With DFT (r2SCAN), we obtain for IrAg (#187) a N(E) within ~0.2 eV of E_F of 1.136 states/eV per atom.

With DFT-PBEsol, we obtain for HfSi2O6 (#21) ([100]–[001] shear strain: +3.6%) an energy difference ΔE with respect to the unstrained lattice of 1.101 meV per atom and a shearing stress (τ) of 0.636 GPa.